First-principles data

At the r²SCAN+rVV10 level, Ca5 P3 [Pnma] shows an electron population outside the atomic regions per formula unit of 0.29. At the r2SCAN meta-GGA level, Al2 Ge4 La3 [C2/m] (remark: metallic, and in good metals electrons carry most of the heat) shows a K/μ of 2.76, a longitudinal sound velocity of 4.19 km s⁻¹, a S-wave velocity VS of 2.07 km s⁻¹, a Debye velocity of 2.32 km s⁻¹, a θD of 242 K and an amorphous limit of the lattice thermal conductivity of 0.57 W/m-K. At the r²SCAN+rVV10 level, C4H12N14O2 [P21/c] shows a bandgap pressure coefficient αP of -31.1 meV/GPa, a computed change in band gap per unit volumetric strain of 0.57 eV and a modulus of hydrostatic compression of 18.3 GPa. According to r2SCAN meta-GGA, Cl2 F4 Ru1 Tl2 [P-1] has a Ru–F nearest-neighbor distance of 1.89 Å, a Ru–Cl nearest-neighbor distance of 2.34 Å and a Tl–F nearest-neighbor distance of 2.74 Å. At the r²SCAN+rVV10 level, Ge1 Na2 Te4 U1 [P2/m] shows a local magnetic moment on U of 2.14 μB. At the r²SCAN+rVV10 level, Ba1 Br6 Pb1 Rb2 [P21/c] shows an enthalpy of formation of -1.8 eV atom⁻¹. At the r²SCAN+rVV10 level, WMo3Te2Se4S2 [P3m1] shows a V/N of 21 Å³/atom. At the r2SCAN meta-GGA level, Cu3Au4Al2 [C2/m] shows an interband contribution to ε2 at 3 eV of 8.3 and an interband contribution to ε2 at 5 eV of 5.7. According to r2SCAN meta-GGA, Ag2 In5 [I4/mmm] (remark: elastically unstable) has an elastic constant C11 of 49.4 GPa, an elastic constant C12 of 50.3 GPa, an elastic constant C13 of 49.6 GPa, an elastic constant C33 of 49.3 GPa, an elastic constant C44 of -3.3 GPa and an elastic constant C66 of 8.5 GPa. At the r2SCAN meta-GGA level, the 119Sn Mössbauer spectrum of Al1 Sn3 Sr3 [C2/m] shows a mean isomer shift δ with respect to CaSnO3 or SnO2 of 1.99 mm/s. According to r2SCAN meta-GGA, Al1 Ca4 Zn3 [R-3m] has a PDOS(EF) of calcium 3d orbitals per eV per atom of Ca of 0.62, a PDOS(EF) of zinc 3d orbitals per eV per atom of Zn of 0.006 and a PDOS(EF) of aluminum 3p orbitals per eV per atom of Al of 0.64. At the r2SCAN meta-GGA level, MnGa2Se4 [I-4] shows an elastic constant C11 of 55.6 GPa, an elastic constant C12 of 25.5 GPa, an elastic constant C13 of 32.7 GPa, an elastic constant C33 of 59.3 GPa, an elastic constant C44 of 31.6 GPa and an elastic constant C66 of 26.5 GPa.